DFT results

Compound; Space group; System; Functional; Separation of the indium–phosphorus neighbours most extended by the load at 0% applied compressive strain [Å]; Separation of the indium–phosphorus neighbours most extended by the load at 0.8% applied compressive strain [Å]; Separation of the indium–phosphorus neighbours most extended by the load at 2% applied compressive strain [Å]; Separation of the indium–phosphorus neighbours most extended by the load at 4% applied compressive strain [Å]; Separation of the indium–phosphorus neighbours most extended by the load at 6% applied compressive strain [Å]; Separation of the indium–phosphorus neighbours most extended by the load at 8% applied compressive strain [Å]
InP; F-43m; in compression along [100], other stresses relaxed; r²SCAN; 2.558; 2.555; 2.553; 2.549; 2.547; 2.545